| Formula | Space group | System | Theory | Remark | Result |
|---|---|---|---|---|---|
| SnGe4Si | Pm, monoclinic | Pb incorporated on the Sn sublattice (next to 3 Ge and 1 Si), 1 in 4 | rev-vdW-DF2 | - | density of states within about 0.4 eV of the Fermi level 0.078 states/eV per atom |
| SrMnSi | P4/nmm, tetragonal | (100) facet, 7.9 Å film | HSE06 hybrid DFT | - | density of states within about 0.2 eV of the Fermi level 0.268 states/eV per atom; spin polarisation near the Fermi level 21.84 %; largest spin moment on one atom 3.359 μB |
| Rb2MgZnAu2Te4 | C222, orthorhombic | - | r2SCAN meta-GGA | - | hole mass (harmonic mean over directions) 0.639 m_e; energy of mixing from RbMgAuTe2 and RbZnAuTe2 in the Cmme structure -0.310 meV/atom |
| Ta4WMn5 | P4/mmm, tetragonal | - | PET-OMat-S (machine-learned potential) | - | bulk modulus 233 GPa |
| PtN2 | Pa-3 | Cl substituting for Pt, 1 in 8 | N12 | - | calculated gap between filled and empty levels 0.000 eV |
| NbPdSi | P-62m, hexagonal | (10-10) facet, 3.7 Å film | DFT-LDA | - | work function 4.7 eV |
| chalcopyrite magnesium silicon phosphide | - | Br incorporated on the P sublattice, 1 in 32 | r2SCAN meta-GGA | doubtful: a label or description may not fit the structure that was computed | mean distance from the doped site to its 2 nearest neighbours 2.684 Å |
| ErCuGe | P63mc | - | SevenNet-l3i5 (machine-learned potential) | - | energy of formation -0.7 eV per atom |